DFT results

r2SCAN meta-GGA run on Sc8Bi3Ba20O28 in Pmmm finished: crystallographic density Dx = 5.72 g cm⁻³, energy relative to competing phases = 13 meV per atom, cohesive energy (E_coh) = 5.70 eV/atom, DOS at the Fermi level = 0.08 per eV per atom
r2SCAN+rVV10 run on BaVO3Cl in Pnma finished: crystallographic density Dx = 4.50 g cm⁻³, energy relative to competing phases = -34 meV per atom, cohesive energy (E_coh) = 5.78 eV/atom
r2SCAN+rVV10 run on ordered InSb0.75P0.25 in Pmm2 finished: crystallographic density Dx = 5.51 g cm⁻³, energy relative to competing phases = 27 meV per atom, cohesive energy (E_coh) = 3.01 eV/atom, DOS at the Fermi level = 0.00 per eV per atom
r2SCAN meta-GGA run on Sc4MgRu6As6 in Im-3m finished: crystallographic density Dx = 7.55 g cm⁻³, energy relative to competing phases = 99 meV per atom, cohesive energy (E_coh) = 5.08 eV/atom, DOS at the Fermi level = 0.48 per eV per atom
r2SCAN+rVV10 run on ThNi3 in R-3m finished: crystallographic density Dx = 11.57 g cm⁻³, energy relative to competing phases = 5 meV per atom, cohesive energy (E_coh) = 5.65 eV/atom, DOS at the Fermi level = 0.53 per eV per atom
DFT (PBEsol) run on FeZrSi in Pnma finished: crystallographic density Dx = 6.71 g cm⁻³, energy relative to competing phases = -32 meV per atom, DOS at the Fermi level = 0.45 per eV per atom
r2SCAN meta-GGA run on AgY4Na3Se4S4 in C2/m finished: crystallographic density Dx = 4.25 g cm⁻³, energy relative to competing phases = 23 meV per atom, cohesive energy (E_coh) = 4.69 eV/atom
r2SCAN meta-GGA run on GaIn2As3 in P3m1 finished: crystallographic density Dx = 5.45 g cm⁻³, energy relative to competing phases = 29 meV per atom, cohesive energy (E_coh) = 3.09 eV/atom
r2SCAN+rVV10 run on Cd4Al6Te13 in I-43m finished: crystallographic density Dx = 4.39 g cm⁻³, energy relative to competing phases = 178 meV per atom, cohesive energy (E_coh) = 3.00 eV/atom
r2SCAN+U run on Co8IO31FS7 in Cm finished: crystallographic density Dx = 4.07 g cm⁻³, energy relative to competing phases = 39 meV per atom
r2SCAN meta-GGA run on Zr4N5 in P21/m finished: crystallographic density Dx = 6.37 g cm⁻³, energy relative to competing phases = 36 meV per atom, cohesive energy (E_coh) = 7.00 eV/atom, DOS at the Fermi level = 0.11 per eV per atom
r2SCAN meta-GGA run on Al5ZnIr6 in P-3m1 finished: crystallographic density Dx = 13.98 g cm⁻³, energy relative to competing phases = -9 meV per atom, cohesive energy (E_coh) = 6.13 eV/atom, DOS at the Fermi level = 0.11 per eV per atom
r2SCAN+rVV10 run on AuNa3Ge5 in P-62m finished: crystallographic density Dx = 5.89 g cm⁻³, energy relative to competing phases = 124 meV per atom, cohesive energy (E_coh) = 3.13 eV/atom, DOS at the Fermi level = 0.28 per eV per atom
r2SCAN meta-GGA run on SrBi6O20P4 in P-1 finished: crystallographic density Dx = 6.96 g cm⁻³, energy relative to competing phases = -31 meV per atom, cohesive energy (E_coh) = 4.87 eV/atom
r2SCAN meta-GGA run on CoPa in Cmcm finished: crystallographic density Dx = 13.16 g cm⁻³, energy relative to competing phases = -9 meV per atom, cohesive energy (E_coh) = 5.75 eV/atom, DOS at the Fermi level = 1.07 per eV per atom
r2SCAN meta-GGA run on Sn2Ta2Ti7C6As2 in P2/m finished: crystallographic density Dx = 7.53 g cm⁻³, energy relative to competing phases = 7 meV per atom, cohesive energy (E_coh) = 6.49 eV/atom, DOS at the Fermi level = 0.27 per eV per atom
r2SCAN meta-GGA run on Hf2CsB6 in Pbcm finished: crystallographic density Dx = 6.06 g cm⁻³, cohesive energy (E_coh) = 6.17 eV/atom, DOS at the Fermi level = 0.208 per eV per atom
r2SCAN meta-GGA run on CeB in Cmcm, no spin finished: crystallographic density Dx = 6.49 g cm⁻³, cohesive energy (E_coh) = 5.41 eV/atom, DOS at the Fermi level = 1.731 per eV per atom
r2SCAN meta-GGA run on OsRu2W in Pmmn finished: crystallographic density Dx = 16.85 g cm⁻³, energy relative to competing phases = 16 meV per atom, cohesive energy (E_coh) = 7.21 eV/atom, DOS at the Fermi level = 0.94 per eV per atom
r2SCAN meta-GGA run on V3ReC3 in I-43m finished: crystallographic density Dx = 8.95 g cm⁻³, energy relative to competing phases = 78 meV per atom, cohesive energy (E_coh) = 6.80 eV/atom, DOS at the Fermi level = 0.53 per eV per atom
r2SCAN+U run on Ba3Ni2Cr(P2O7)3 in P-1 finished: crystallographic density Dx = 4.24 g cm⁻³, energy relative to competing phases = 15 meV per atom
r2SCAN meta-GGA run on Sc3ON2 in C2/m finished: crystallographic density Dx = 4.41 g cm⁻³, energy relative to competing phases = -6 meV per atom, cohesive energy (E_coh) = 6.69 eV/atom, DOS at the Fermi level = 0.20 per eV per atom
PBE0 run on Al7YLu8O24 in P-1, no spin finished: crystallographic density Dx = 8.21 g cm⁻³
r2SCAN meta-GGA run on V3Tc2Al in Cmmm finished: crystallographic density Dx = 7.54 g cm⁻³, energy relative to competing phases = 85 meV per atom, cohesive energy (E_coh) = 5.38 eV/atom, DOS at the Fermi level = 0.84 per eV per atom
r2SCAN meta-GGA run on TiCoB3 in Cmcm finished: crystallographic density Dx = 5.66 g cm⁻³, cohesive energy (E_coh) = 6.35 eV/atom, DOS at the Fermi level = 0.177 per eV per atom
r2SCAN+rVV10 run on YRbO2 in P63/mmc finished: crystallographic density Dx = 5.09 g cm⁻³, energy relative to competing phases = -135 meV per atom, cohesive energy (E_coh) = 5.74 eV/atom
r2SCAN meta-GGA run on Be3HgTe4 in P63mc finished: crystallographic density Dx = 6.02 g cm⁻³, energy relative to competing phases = 44 meV per atom, cohesive energy (E_coh) = 2.97 eV/atom
r2SCAN meta-GGA run on CrSr3O5 in P4/ncc finished: crystallographic density Dx = 4.76 g cm⁻³, energy relative to competing phases = 15 meV per atom, cohesive energy (E_coh) = 5.40 eV/atom
r2SCAN meta-GGA run on Nb6Ra4O13 in I4/mmm finished: crystallographic density Dx = 8.17 g cm⁻³, energy relative to competing phases = 18 meV per atom, cohesive energy (E_coh) = 6.34 eV/atom, DOS at the Fermi level = 0.14 per eV per atom
r2SCAN meta-GGA run on Zn2CdMgS4 in I-42m finished: crystallographic density Dx = 3.80 g cm⁻³, energy relative to competing phases = 23 meV per atom, cohesive energy (E_coh) = 3.27 eV/atom
r2SCAN meta-GGA run on VRu8Si7 in Pm-3m finished: crystallographic density Dx = 8.79 g cm⁻³, energy relative to competing phases = 25 meV per atom, cohesive energy (E_coh) = 6.11 eV/atom, DOS at the Fermi level = 0.21 per eV per atom
r2SCAN meta-GGA run on CuIr15O36 in P2/m finished: crystallographic density Dx = 10.26 g cm⁻³, energy relative to competing phases = 75 meV per atom, cohesive energy (E_coh) = 4.88 eV/atom, DOS at the Fermi level = 0.37 per eV per atom